{"formula": "diamond-cubic Ge", "sg": "Fd-3m", "case": "Si on Ge's site next to interstitial O, at the measured lattice, charge 0, Cs symmetry, atom: the defect's O, with 1 Si and 1 Ge as neighbours", "xc": "r2SCAN meta-GGA", "bond angle θ(Si-O-Ge) [°]": 146}
{"formula": "low-cristobalite SiO₂(101) with 4.9 single silanol groups per square nanometre", "case": "reaction O-Zr(NMe2)3* + O3 → O-Zr(NMe2)2(NMeCH2-OOOH)* (oxidant's insertion; following O-H* + Zr(NMe2)4 → O-Zr(NMe2)3* + HNMe2; the grafted Zr is bonded to one O and one OH of the surface), cell cross-section 1.63 nm² parallel to the surface", "xc": "r2SCAN+rVV10", "remark": "not checked against measurements; other bonds change too; the starting surface has a lower form", "energy of the product relative to the separated reactants [eV]": -2.61}
{"formula": "tetragonal (P42/nmc) Hf0.5Zr0.5O2 with Sr on 3.12% of the cation sites and compensating vacancies on 1.56% of the O sites", "case": "clamped to the polar phase's (001) plane at -3% biaxial strain, in its own lowest orientation, one quasi-random Zr16Hf15SrO63 cell", "xc": "HSE06 on r2SCAN+rVV10 geometries", "remark": "not checked against measurements", "highest occupied level relative to that of the polar Pca2_1 film, aligned at the anions [eV]": 0.01, "conduction-band-minimum shift from the polar Pca21 film's value, anion-aligned [eV]": 0.30}
{"formula": "gaseous NbHEt4", "case": "name: tetraethylhydridoniobium", "xc": "G0W0@ωB97X-D3(BJ)//ωB97X-D3(BJ)", "remark": "not checked against measurements", "binding energy of occupied level 7 counted down from the HOMO, degenerate levels counted once [eV]": 12.7, "binding energy of occupied level 8 counted down from the HOMO, degenerate levels counted once [eV]": 13.1, "binding energy of occupied level 9 counted down from the HOMO, degenerate levels counted once [eV]": 14.0, "binding energy of occupied level 10 counted down from the HOMO, degenerate levels counted once [eV]": 14.4, "binding energy of occupied level 11 counted down from the HOMO, degenerate levels counted once [eV]": 14.8, "binding energy of occupied level 12 counted down from the HOMO, degenerate levels counted once [eV]": 15.1}
{"formula": "aqueous conversion of [Mg(C4H5O6)(H2O)5]⁺ (octahedral, singlet, ligand bound by 1 carboxyl O, protonated at alcohol O ×2 and carboxyl O) to [Mg(C4H5O6)(H2O)4]⁺ (octahedral, singlet, ligand bound by 1 alcohol OH and 1 carboxyl O, protonated at alcohol O, carboxyl O and coordinated alcohol O)", "case": "balanced by liquid water; ligand, in any protonation state: L-tartrate", "xc": "LC-ωPBE-D3(BJ)/SMD//B3LYP-D4 with no outer waters", "remark": "not checked against measurements", "Gibbs energy change under standard-state conditions at 25 °C [kJ/mol]": -5.3}
{"formula": "GaN", "case": "Fe_Ga-Nᵢ pair, charge +1, spin 5/2, about C1 symmetry, nucleus: N with 1 N at 1.25 Å, 1 Fe at 1.90 Å and 1 Ga at 1.91 Å, part of the defect, 1.9 Å from the atom with the most spin", "xc": "HSE06 hybrid DFT", "remark": "a state with opposed spins is lower; not HSE06's ground state; the sign means little, as η is near 1", "e²Qq/h (¹⁴N) [MHz]": 1.32, "nuclear quadrupole coupling asymmetry η": 0.95}
{"formula": "hydroxylated m-HfO₂(1̄11), OH_t = 2.3 nm⁻² and OH_br = 2.3 nm⁻² (t = terminal, br = bridging)", "case": "reaction Co(CO)3(NO) → Co(CO)2(NO)* + CO (neutral ligand's displacement), cell cross-section 1.31 nm² parallel to the surface", "xc": "transition-state theory on r2SCAN+rVV10", "remark": "not checked against measurements; a higher saddle may lie on the way; a more strongly bound state lies off this path; the products lie above the transition state", "common logarithm of the rate constant in s⁻¹ for the adsorbed reactant to cross the barrier at 100 °C": -0.1, "common logarithm of the rate constant in s⁻¹ for the adsorbed reactant to cross the barrier at 200 °C": 2.7, "common logarithm of the rate constant in s⁻¹ for the adsorbed reactant to cross the barrier at 300 °C": 4.6, "common logarithm of the rate constant in s⁻¹ for the adsorbed reactant to cross the barrier at 400 °C": 5.9}
{"formula": "tetragonal CuAl₂", "sg": "#140", "case": "randomly distributed substitutional Ni on Cu sites, 24.8 defects per 100 lattice sites, i.e. 74% of the Cu sublattice", "xc": "r2SCAN on PBEsol geometries", "DOS at EF [states/(eV atom)]": 0.37}
{"formula": "ScAl", "sg": "Pm-3m", "case": "Cu migration by the vacancy mechanism, on Al's site, paired with a vacancy of Al, rich limits set by the pure elements or spontaneous vacancies, ignoring other compounds", "xc": "RPBE on r2SCAN geometries", "remark": "the same calculation in r2SCAN missed its lab check; the whole cell distorts, so it may depend on the cell's size; diffusion in real samples may be far faster", "Ea for diffusion, equilibrium cv, Sc-rich [eV]": 2.81, "Ea for diffusion, equilibrium cv, Al-rich [eV]": 3.67}
{"formula": "IrSi", "sg": "Pnma", "case": "MnP-type structure, axes b < a < c, in tension along [010], other stresses relaxed", "xc": "r2SCAN meta-GGA", "Young's modulus E in the linear elastic regime [GPa]": 97}
{"formula": "tetragonal GaAlSb₂", "sg": "#115", "case": "Mn_Ga, ordered alloy", "xc": "DD-RSH-CAM", "remark": "this method missed its lab check", "q_max (stable charge states) [e]": 0.00, "minimum stable charge q_min [e]": -1}
{"formula": "hexagonal Pd₂Si", "sg": "#189", "case": "Cᵢ, most stable position, C coordination: 2 Si + 3 Pd, C precursor: CH₄, by-product: H₂", "xc": "PBEsol on rescaled r2SCAN geometries", "remark": "not checked against measurements", "heat of solution without zero-point correction [eV]": 3.89, "solution energy including r2SCAN zero-point energy [eV]": 3.33}
{"formula": "NH2 adsorbed on bare Cu(110)", "case": "coverage 0.93 per nm², intact", "xc": "rev-vdW-DF2", "length of the shortest adsorbate-to-surface N-Cu bond [Å]": 1.94}
{"formula": "monoclinic ZrO₂", "sg": "#14", "case": "Ni_Zr, N↑ − N↓ equivalent to 2 μB at q = +2 and 1 μB at q = +1, higher-lying local minimum at q = +1", "xc": "DD-r2SCAN", "remark": "the same atoms are lower as another defect; a real capture probably passes through an excited state; the carrier changes its orbital on the way; the host also self-traps holes; from an extrapolated curve; such barriers missed their lab check, and real ones can be far lower", "classical hole-capture energy barrier from the crossing of the configuration-coordinate curves, initial charge +1 [eV]": 0.02, "non-radiative hole-capture barrier by Marcus theory, starting from charge state +1 [eV]": 0.02}
{"formula": "substitutional S on an Mo site at the coincidence interface between tetragonal MoSi₂(110) and O-terminated α-quartz SiO₂(0001)", "case": "interfacial solute density of one atom per 1.59 nm², 9:7 surface cells in coincidence at 19°, SiO₂ side strained by 4.4% and 4%", "xc": "DFT (PBEsol)", "remark": "not checked against measurements; an idealized interface, with no sites tried inside the SiO2; the partner has distorted", "energy change on moving the solute from a substitutional site in bulk MoSi₂ to the most stable segregation site [eV]": -6.13}
{"formula": "thermal ALD of Ti5Si3 on Si/Ti-terminated Ti5Si3(0001) from Ti(CH3)2Cp2, then SiH2Cl2", "case": "doses: 10 Pa for 2 s then 100 Pa for 10 s, with 5 s purges", "xc": "a mean-field microkinetic model on rev-vdW-DF2 (worse than guessing on published processes)", "remark": "this model missed its lab check; the model has no sink for the precursor's carbon, so any that stays limits growth; some by-products' volatility is assumed; no growth of Ti5Si3, with solid TiCl3 favoured; that may be false, as this functional puts deposition too far uphill", "net Si atom uptake per ALD cycle at 100 °C [atoms/nm²]": 0.00, "net Ti atom uptake per ALD cycle at 100 °C [atoms/nm²]": 0.00}
{"formula": "zinc-blende GaAs", "sg": "F-43m", "case": "Ag on Ga's site, charge -1, spin 1/2, about C1 symmetry, nucleus: As with 4 Ga at 2.46 to 2.47 Å, 3.96 Å from the atom with the most spin", "xc": "r2SCAN on HSE06 geometries", "remark": "sensitive to the k-mesh; the isotropic part lacks core polarization; in a test radical the isotropic part was over 25% off the all-electron value", "A_iso(⁷⁵As) [MHz]": 29.3, "axial hyperfine interaction parameter b for ⁷⁵As (where A∥ = a + 2b) [MHz]": 16.7}
{"formula": "pristine Co(0001) surface", "case": "reaction TiCl4 → TiCl3* + Cl* (dissociative adsorption), cell cross-section 0.84 nm² parallel to the surface", "xc": "r2SCAN+rVV10", "Bader charge of the reacting Co atom at the transition state [e]": -0.01, "Bader charge of the reacting Ti atom at the transition state [e]": 1.60, "Bader charge of the reacting Cl atom at the transition state [e]": -0.61}
{"formula": "the reaction WF6(g) + 6 Zn(C2H5)2(g) → W(s) + 6 Zn(C2H5)F(g) + 6 C2H4(g) + 3 H2(g)", "xc": "r2SCAN+rVV10//rev-vdW-DF2", "remark": "this method missed its lab check, putting depositions too far uphill", "reaction energy without zero-point or thermal corrections [eV]": 5.90, "ΔG_rxn (200 °C, each gas at 1 bar) [eV]": -0.32, "ΔG_rxn (300 °C, each gas at 1 bar) [eV]": -1.43, "ΔG_rxn (400 °C, each gas at 1 bar) [eV]": -2.54}
{"formula": "unsupported 6-cation-layer slab model of the (111) surface of cubic fluorite CeO₂ (Fm-3m)", "case": "bare 1×2 supercell of 102 Å² with 2 Gd substituting for Ce and 1 O vacancy, dopants in cation layer 2 from the surface", "xc": "one-shot HSE06 on r2SCAN+rVV10 orbitals and geometries", "remark": "not checked against measurements; one-shot gaps come out too wide in this compound; the k-mesh can miss a band edge; 4f levels left out", "surface electron affinity on the side of the slab closer to the dopants [eV]": 2.46, "depth of the conduction band minimum below the vacuum level of the far face [eV]": 2.91, "calculated energy gap (counting any surface states) [eV]": 4.28}
{"formula": "tetragonal NbAl₃", "sg": "#139", "case": "Ta_Nb, chemical potentials bounded by the elemental phases or spontaneous vacancy formation, competing compounds not considered", "xc": "optB86b-vdW on r2SCAN geometries", "remark": "not checked against measurements", "defect formation energy of dissolved Ta, Nb-rich chemical potentials, bulk Ta reference [eV]": 0.41, "defect formation energy of dissolved Ta, Al-rich chemical potentials, bulk Ta reference [eV]": -1.27}
{"formula": "the aqueous cleavage of the Si-O bond of SiF3-OGa(OH)2(H2O) (a cluster model of a silicate of Ga) by HF2⁻", "case": "3 further explicit waters, etchant at 1 mol/L, associative path", "xc": "LC-ωPBE-D3(BJ)/SMD//B3LYP-D4", "remark": "this method missed its lab check; in ωB97M-V/SMD it lies below a neighboring minimum, so is no barrier from that side; includes the metal's uptake of water; the metal may hold too few waters; forms with a further bridge, which can be much lower, were left out", "Gibbs free energy of TS2 (2 H transfers) relative to the separated reactants at 25 °C [kJ/mol]": -27.6, "free energy of TS4 (3 hydrogen transfers) relative to the isolated reactants at 25 °C [kJ/mol]": -20.9}
{"formula": "[Zn(C₂H₄NO₂)₃]- in aqueous media", "case": "distorted octahedral, singlet, ligand bound by 3 amine N and 3 carboxyl O; ligand, in any protonation state: glycinate", "xc": "ωB97M-V/SMD//B3LYP-D4 with no outer waters", "WBO_min(Zn–N_amine, ligand)": 0.12, "WBI_max(Zn–N_amine), ligand": 0.14, "Wiberg bond order between zinc and the coordinated carboxyl oxygen": 0.10}
{"formula": "O vacancy with added 2 H near the interface of SiO2 on Si0.5Ge0.5(001) strained to Si", "case": "within Si₀.₅Ge₀.₅, 0.3 Å from interface no. 1", "xc": "r2SCAN meta-GGA", "remark": "one site in one model; this method missed its lab check", "Si-H bond distance, charge state 0 [Å]": 1.479, "harmonic-approximation Si-H stretch wavenumber ν̃ at q = 0 [1/cm]": 2227, "fundamental Si-H stretch frequency (anharmonic), charge state 0 [1/cm]": 2159, "harmonic Si–²H stretching frequency, charge state 0 [1/cm]": 1603, "Si-D stretch frequency including anharmonicity, defect charge 0 [1/cm]": 1567}